compound; symmetry; method; remark; result
Fe3TiO6; R3; HSE; -; bandgap calculated with the HSE06 hybrid functional 1.18 eV
Pr2InSb4; P-4m2; r²SCAN+rVV10; 4f moments left out; magnetic moment per atom 0.0 μ_B/atom
FeOCl·2H2O; P2/c; r²SCAN+rVV10; -; "ρ_calc 2.58 g/cm^3; atomisation energy per atom 3.85 eV/atom"
K2TiF6; P-3m1; r²SCAN+U; -; magnetic moment per atom 0.0 μ_B/atom